At the r2SCAN meta-GGA level, the Zr6Ni16Ge7 (100) surface (space group Fm-3m) (spin-restricted) shows a surface energy per unit area of 2.2 J/m².